Calculated properties

We ran r²SCAN shifted to the HSE06 gap with spin–orbit coupling on BiCdS₂Br (C2/m) and found that its calculated absorption onset energy minus bandgap is 0.27 eV, its energy at which direct absorption first reaches 10 per micrometre is 2.68 eV, its α_dir(589 nm) is 0.00 per μm and its limiting efficiency of a 0.5-micrometre-thick solar cell based on the direct absorption spectrum is 13.6 %.
When the Sr-Pt compound Sr₂Pt (C2/m) is calculated with r²SCAN+rVV10, the optical reflectivity R at 450 nm is 31 %, the optical reflectivity R at 550 nm is 43 %, the optical reflectivity R at 633 nm is 50 % and the optical reflectivity R at 650 nm is 52 %.
We ran r2SCAN meta-GGA on the La-Ir-Ga compound La₃Ir₄Ga₇ (C2/m) and found that its real part of the dielectric function at 633 nm is -1.1 and its Im(ε) at 633 nm is 21.
When W₂Te₃Se (P-6m2) is calculated with r²SCAN+rVV10, the ⟨V_Bader⟩(W) is 16.2 Å3, the ⟨V_Bader⟩(Te) is 29.3 Å3 and the ⟨V_Bader⟩(Se) is 25.8 Å3.